DFT results

Formula; System; Theory; Remark; Relative energy at s = 2.57 Å [meV per 5-atom cell]; Relative energy at s = 2.95 Å [meV per 5-atom cell]; Relative energy at s = 3.33 Å [meV per 5-atom cell]; Relative energy at s = 3.59 Å [meV per 5-atom cell]; Relative energy at s = 3.91 Å [meV per 5-atom cell]; Relative energy at s = 4.18 Å [meV per 5-atom cell]
an α-In2Se3-type monolayer of AlInS3 (S-Al-S-In-S from the bottom); the polar form is the one with its fourfold metal below, uniform polarization reversal at fixed lattice, starting with the fourfold metal below and sixfold above, s is the path length over all atoms; r2SCAN+rVV10; not checked against measurements; 307.4; 336.1; 342.1; 338.1; 324.2; 313.7